First-principles data

| crystal | space group | system | theory | remark | smallest-magnitude principal value of the ⁴⁷Ti hyperfine tensor [MHz] | principal value of A(⁴⁷Ti) with the second-largest magnitude [MHz] | ⁴⁷Ti principal hyperfine coupling constant (largest in magnitude) [MHz] | core spin-polarisation contribution to the ⁴⁷Ti Fermi contact term [MHz] |
|---|---|---|---|---|---|---|---|---|
| β-gallia | C2/m | (Si(Ga) + Ti(Ga)) complex, charge +1, spin 1/2, on the Ga site with 4 O at a mean 1.84 Å and the Ga site with 6 O at a mean 2.00 Å, about Cs symmetry, nucleus: Ti with 6 O at 1.96 to 2.14 Å, part of the defect and with the most spin | HSE06 | transition-metal guests' couplings missed their lab check; much of the isotropic part may be the PAW potential's error; the orbital term is left out, and may be large | 16.0 | 28.1 | 74.2 | 61.0 |
| anatase TiO2 | I41/amd | N on O's site next to N on O's site, charge +1, spin 1/2, about Cs symmetry, nucleus: Ti with 4 O at 1.84 to 1.93 Å and 2 N at 1.90 to 2.23 Å, 2.23 Å from the atom with the most spin | HSE06 | hardly checked against measurements for such a metal; this charge is never the stable one; much of the isotropic part may be the PAW potential's error; the orbital term is left out, and may be large | 2.36 | 2.37 | 3.57 | 0.31 |
| wurtzite aluminium nitride | - | (Si(Al) + Ti(Al)) complex, charge 0, spin 1, about C1 symmetry, nucleus: Ti with 4 N at 2.06 to 2.18 Å, part of the defect and with the most spin | HSE06 | transition-metal guests' couplings missed their lab check; much of the isotropic part may be the PAW potential's error; the orbital term is left out, and may be large | 25.0 | 34.1 | 36.6 | 46.0 |
| antiferrodistortive strontium titanium oxide | - | Co(Ti) defect, charge -1, spin 2, about C1 symmetry, nucleus: Ti with 6 O at 1.87 to 2.04 Å, 3.88 Å from the atom with the most spin | HSE06 | hardly checked against measurements for such a metal; the ground state is unsure; some of the distortion may be the host's own | -1.28 | -1.31 | -2.17 | 0.17 |